Simulation summary

- TaGaOCl₄ (P1, no. 1): rev-vdW-DF2 volume per atom 22.9 Å^3/atom
- Ag₂GeS₂Se(1 0 0) surface (Cmc2₁, no. 36), 5.9 Å thin film: PBEsol electron affinity 4.18 eV
- Ir₂PdSi₂ (P4/mbm, no. 127), neutral V_Si center, 40-atom host supercell: r²SCAN average DOS within approximately ±0.4 eV of the Fermi level 0.368 states/eV per atom
- Sn₂PtSe₆ (R3̄, no. 148): LDA (remark: doubtful: it relaxed to a cell whose proportions differ from the given one's by over 8%) volume per atom 22.9 Å^3/atom
- V₅O₁₂ (P1, no. 1), Ti_V center (site 5 of 5), 10% Ti-doped: PBEsol net magnetic moment of the simulation cell (spin only) 1 μ_B, maximum atom-resolved spin moment 0.317 μ_B
- V2Ir3Zn (P4/mmm), Au substituting for Zn, 1 in 4: MS0 (remark: doubtful: it includes the strain energy of another functional's geometry) ΔE_sub 1.15 eV
- Zr₃N₂ (R3̄c, no. 167), Pb_Zr center, 16.7% Pb-doped: PBEsol average DOS within approximately ±0.4 eV of the Fermi level 0.409 states/eV per atom
- Ca₃PdGa₃Ge₂ (P31m, no. 157), Sn_Ge center, 1 out of 6: optB88-vdW (remark: doubtful: it includes the strain energy of another functional's geometry) ΔE_sub 0.42 eV
- MgNi₂P₂ (I4/mmm, no. 139), Fe_Ni center, 1 out of 10: LDA (remark: doubtful: it includes the strain energy of another functional's geometry) ΔE_sub -0.10 eV
- C11b Cr₂Al (I4/mmm, no. 139), Hf_Cr center, 1 out of 18: SCAN+rVV10 average DOS within approximately ±0.4 eV of the Fermi level 0.711 states/eV per atom
- TiSi₂ (P3₂12, no. 153), Zn_Si center, 1 out of 18: HSE06 average DOS within approximately ±0.4 eV of the Fermi level 0.363 states/eV per atom
- NaBa₃P (P6₃/mmc, no. 194): r²SCAN (remark: doubtful) ΔE_f -0.58 eV atom⁻¹